| crystal | system | functional | remark | result |
|---|---|---|---|---|
| organosilicate glass (SiCOH) with two methyl groups to three Si (modelled as Si27C18O45H54) | reaction Si-O + H2S → Si-SH + H-O of one molecule with one Si-O bond, at one 1.64 Å bond picked for a low product, with the attacked Si bonded to 3 O and 1 C, and the leaving O to 2 Si at an angle of 134° to the bond, at the transition state | r2SCAN+rVV10 | the glass is a bond-switching model | distance from the attacked Si to the leaving O 1.89 Å; distance from the attacked Si to the molecule's S 2.67 Å; distance from the molecule's S to the transferred H 1.83 Å; distance from the leaving O to the transferred H 1.06 Å |
| SiO2 (amorphous) | reaction Si-O + HCl → Si-Cl + H-O of one molecule with one Si-O bond, after reaction at a typical 1.62 Å bond between the Si under attack (4 O neighbors) and the leaving O (2 Si neighbors, bond angle 142°) | r2SCAN+rVV10 | a learned potential made the glass | distance from the attacked Si to the leaving O 3.24 Å; distance from the attacked Si to the molecule's Cl 2.02 Å; distance from the molecule's Cl to the transferred H 3.01 Å; distance from the leaving O to the transferred H 0.97 Å |
| low-k organosilicate glass (SiCOH) with a 1:3 CH3:Si ratio (Si30C10O55H30 supercell) | reaction Si-O + NH3 → Si-NH2 + H-O of one molecule with one Si-O bond, pre-reaction complex at a representative 1.62 Å Si–O bond, attacked Si coordinated by 4 O, leaving O by 2 Si at 137° to that bond | r2SCAN+rVV10 | the glass is a bond-switching model | distance from the attacked Si to the leaving O 1.62 Å; distance from the attacked Si to the molecule's N 3.74 Å; distance from the molecule's N to the transferred H 1.02 Å; distance from the leaving O to the transferred H 2.98 Å |
| BPSG dielectric containing three boron and two phosphorus atoms per 14 silicon atoms (represented by Si28B6P4O75) | reaction Si-O + HF → Si-F + H-O of one molecule with one Si-O bond, product of attack on Si with 4 O ligands, at one bond of length 1.63 Å selected for a low TS, leaving O attached to 2 Si at 126° relative to the bond | r2SCAN+rVV10 | the glass is a bond-switching model | distance from the attacked Si to the leaving O 3.42 Å; distance from the attacked Si to the molecule's F 1.59 Å; distance from the molecule's F to the transferred H 2.20 Å; distance from the leaving O to the transferred H 0.97 Å |
| phosphosilicate glass with one P to eight Si (modelled as Si32P4O74) | reaction Si-O + HBr → Si-Br + H-O of one molecule with one Si-O bond, at one 1.63 Å bond picked for a low transition state, with the attacked Si bonded to 4 O, and the leaving O to 2 Si at an angle of 126° to the bond, with the molecule beside it, before it reacts | r2SCAN+rVV10 | the glass is a bond-switching model | distance from the attacked Si to the leaving O 1.62 Å; distance from the attacked Si to the molecule's Br 3.99 Å; distance from the molecule's Br to the transferred H 1.45 Å; distance from the leaving O to the transferred H 4.38 Å |
| carbon-doped oxide (SiCOH) with one CH3 per Si (amorphous Si22C22O33H66 model) | reaction Si-O + HBr → Si-Br + H-O of one molecule with one Si-O bond, at one 1.65 Å bond picked for a low product, with the attacked Si bonded to 3 O and 1 C, and the leaving O to 2 Si at an angle of 128° to the bond, with the molecule beside it, before it reacts | r2SCAN+rVV10 | the glass is a bond-switching model | distance from the attacked Si to the leaving O 1.65 Å; distance from the attacked Si to the molecule's Br 4.31 Å; distance from the molecule's Br to the transferred H 1.43 Å; distance from the leaving O to the transferred H 4.80 Å |